Simulation summary

an O dangling bond (backed by two Hf) with Cl in place of the O near the interface of amorphous HfO2 on monolayer WSe2 (within non-crystalline HfO₂, 1.5 Å from interface no. 1) was studied in HSE06+D3(BJ) (remark: one site in one model; not checked against measurements), where its passivation reaction energy (negative if exothermic) exchanging atoms with Cl2 molecules and O2 molecules (Fermi level at mid-gap of monolayer WSe2) equals 1.12 eV.

an O dangling bond (backed by two Hf) with Cl in place of the O near the interface of amorphous HfO2 on monolayer WS2 (within non-crystalline HfO₂, 1.4 Å from interface no. 2) was studied in HSE06+D3(BJ) (remark: one site in one model; not checked against measurements), where its passivation reaction energy (negative if exothermic) exchanging atoms with Cl2 molecules and O2 molecules (Fermi level at mid-gap of monolayer WS2) equals -0.33 eV.